Computed values

Task: estimate the PBE+D3(BJ) result for Al4TeSeS2 in #156 (+2% [11-20] uniaxial strain).
Answer: strain energy per atom 2.372 meV/atom and tension-positive uniaxial stress 1.620 GPa

Task: estimate the LDA result for Sn2SSe in #166 (under biaxial strain of -2% in the (10-10) plane).
Answer: strain energy per atom 5.418 meV/atom and mean in-plane stress (negative in compression) -1.794 GPa

Task: estimate the MACE-MPA-0 (machine-learned potential) result for TiNb2HfO8 in #35 (under biaxial strain of +1.5% in the (010) plane).
Answer: strain energy per atom 6.897 meV/atom and mean in-plane stress (negative in compression) 5.944 GPa

Task: estimate the LDA result for GeBi2Sb2Te7 in P3m1 (-3% biaxial strain in the (0001) plane).
Answer: strain energy per atom 14.47 meV/atom and mean in-plane stress (negative in compression) -2.561 GPa